DFT results

Compound; Space group; Method; Atomic volume [A^3/atom]
LiCuMgCrO4; P2/m; r²SCAN+U; 8.9
FeNi2Au; P-1; r2SCAN meta-GGA; 12.7